Calculations on orthorhombic Ti₂CuAl₅ in Cmmm with r²SCAN yield a density of states within about 0.2 eV of the Fermi energy of 0.321 states/eV per atom.